At the PBE level, the (110) surface plane of chalcopyrite copper indium selenide (4.1 Å slab) shows a CBM depth below vacuum of 4.10 eV. When CuInSe2 (chalcopyrite, I-42d) is measured, the electron affinity is 4.58 eV (300 K). According to PBE+D3, a 2D form of InGaS2 (indium gallium sulfide) in R3m (layer count 2) (remark: doubtful) has an ionization potential of 6.31 eV. According to HSE06@PBE, the (010) surface plane of KLiAu2S2 (potassium lithium gold sulfide) in Amm2 (11.7 Å slab) (remark: doubtful: the cells may differ in a second way, such as a distortion that only some of them made, so their differences needn't come from the stated change) has a calculated bandgap energy of 2.70 eV. According to r2SCAN, the (11-20) surface plane of Cd4S3Te in R-3m (3.9 Å slab) has a CBM depth below vacuum of 4.03 eV. At the PBE level, the neutral V_Ti defect (site 1 of 2) in Ti2SiGe in Pmmm (32 atoms per supercell, pure elements as reference) shows a formation enthalpy of 1.88 eV. At the r2SCAN level, a 2D form of Bi3SbS3Te3 (remark: doubtful) shows a CBM depth below vacuum of 4.85 eV. According to r²SCAN+rVV10, the neutral O_i defect in zincblende cadmium(II) selenide in F-43m (32-atom cell, Cd-rich growth conditions) (remark: doubtful: it includes the strain energy of another functional's geometry) has a formation enthalpy of 0.03 eV. According to WC, B2 AlRh in Pm-3m (remark: doubtful) has a density of states within about 0.4 eV of the Fermi energy of 0.296 states/eV per atom. According to HSE06, the (010) surface of Y3Ru in Pnma (13.6 Å film) has a workfunction of 2.73 eV. At the vdW-DF level, a 2D form of NbSSe in R3m (layer count 4) (remark: doubtful) shows a workfunction of 5.85 eV. At the HSEsol level, the (100) surface plane of Hg2ZnSeTe2 in Imm2 (8.8 Å slab) shows a calculated direct band gap of 1.382 eV. According to r2SCAN, Pt2SnSi (platinum tin silicide) in Pmn21 has a density of states within about 0.2 eV of the Fermi energy of 0.265 states/eV per atom. At the rigid-ion Morse (force field) level, Sn2SiGeO8 in Immm shows a V/N of 10.4 Å3/atom. According to PBE, the (110) surface plane of cubic gallium(III) nitride (6.4 Å slab) (remark: doubtful: it includes the strain energy of another functional's geometry) has a surface energy γ of 1.81 J/m². According to PBE+D3, a sheet of CdBiO2Cl in P21/m (1 layer) has a CBM depth below vacuum of 3.47 eV. At the HSE06 level, the (110) surface plane of TiSnS4 (titanium tin sulfide) in Imma (10.0 Å slab) shows a calculated direct band gap of 1.693 eV. According to AM05, WO2 (tungsten(IV) oxide) in P21/c has a calculated bandgap energy of 0.00 eV. At the r2SCAN level, the Zr_Hf defect in HfMoCN in P3m1 (1 out of 9) shows a density of states within about 0.4 eV of the Fermi energy of 0.368 states/eV per atom. According to PBE, CdZn3S3Te in Pmm2 has a V/N of 23.8 Å3/atom. According to WC, the (110) surface plane of Mn-Zn compound MnZn in Pm-3m (8.5 Å slab) (remark: not the ground state) has a magnetization M of 1.62 Bohr magnetons per atom. At the PBE level, Lu2Sc2AsP3 in I4/mmm shows a ρ_calc of 6.146 g/cc, a mean nearest-neighbour (NN) spacing of 2.722 Å, a cell length a of 5.472 Å, a c of 10.97 Å, an avg. distance from P to its 6 NNs of 2.733 Å and an avg. distance from As to its 6 NNs of 2.752 Å. According to PBE, Ti8C2SeS in C222 has a density of states within about 0.4 eV of the Fermi energy of 0.805 states/eV per atom and an energy relative to the composition-weighted average of Ti4CS and Ti4CSe in their I-4m2 forms of -1.656 meV/atom. According to PW91, the neutral Sn_Si defect (site 1 of 6) in SnSi11 (tin silicide) in P-4m2 (24-atom cell, Sn-rich growth conditions) (remark: doubtful: it includes the strain energy of another functional's geometry) has a formation enthalpy of 0.89 eV. At the PBEsol level, the (010) surface plane of Ta-Mo compound TaMo in Cmmm (9.2 Å slab) shows a surface energy γ of 2.78 J/m². According to PBE, the (11-20) surface plane of CdSnPAs in R3m (6.4 Å slab) has a density of states within about 0.2 eV of the Fermi energy of 0.349 states/eV per atom. At the PBEsol level, ZrHf5C3N3 in Cm shows a density of states within about 0.4 eV of the Fermi energy of 0.237 states/eV per atom and an energy relative to the composition-weighted average of ZrHf5N6 and ZrHf5C6 in their C2/m forms of -56.49 meV/atom. At the PBE level, the Ag-In compound Ag5In3 in P-3m1 shows a V/N of 21.1 Å3/atom. According to PET-MAD-S 1.6 (machine-learned potential), the (110) surface of MgLiSn in F-43m (4.5 Å film) has a surface energy γ of 0.46 J/m². At the vdW-DF-cx level, VSe2 (vanadium(IV) selenide) in P-3m1 shows a density of states within about 0.2 eV of the Fermi energy of 0.693 states/eV per atom, an average band velocity magnitude at E_F of 3.172 10⁵ m/s, a near-E_F spin polarization of 0.49 % and a largest atomic spin magnetic moment of 0.443 μB. At the PBE level, a film with its surfaces parallel to the (111) planes of Ni (nickel) (≈10 Å thick, Ni → Au substitution at the outermost Ni sites) shows a workfunction of 4.99 eV. According to MS2, the (11-20) surface plane of GaAlNP in R3m (7.1 Å slab) has a calculated bandgap energy of 1.27 eV. According to PBE+D3(BJ), a 2D form of tellurantimony (antimony tritelluride) (layer count 3) has a CBM depth below vacuum of 4.29 eV.